Simulation summary

Formula & Theory & Remark & E$_c$ − E$_F$ at the interface [eV] & E$_F$ − E$_v$ at the interface [eV] \\
\hline
TiRu (111) [Pm$\bar{3}$m]/Na$_3$P (0001) [P6$_3$/mmc] interface & r2SCAN+rVV10 with HSE06 band edges & this method failed a lab check: a barrier's change between two metals on one substrate & -0.38 & 1.54 \\